Al2NiRh (space group Fm-3m), (211) slab, non-spin-polarized by r²SCAN+rVV10 → E_surf 2.3 J m-2
Ba3HfO5 (space group I4/mcm), (100) surface by r2SCAN meta-GGA → E_surf 0.5 J m-2
B5Ni6 (space group C2/c), (110) slab, non-spin-polarized by r2SCAN meta-GGA → E_surf 2.1 J m-2
Ag2Hg2Mg2NaS10Tl3 (space group C222), (201) slab by r2SCAN meta-GGA → E_surf 0.4 J m-2
Br4GeRb2 (space group Pnma), (100) slab by r2SCAN meta-GGA → E_surf 0.1 J m-2
Al9InMg5Te20 (space group I-4), (211) slab by r²SCAN+rVV10 → E_surf 0.5 J m-2
Al2O5Ti (space group Cc), (10-1) slab by r2SCAN meta-GGA (remark: may be polar) → E_surf 1.7 J m-2
HN3NiO9 (space group P1), (001) slab by r²SCAN+U+rVV10 → E_surf 0.1 J m-2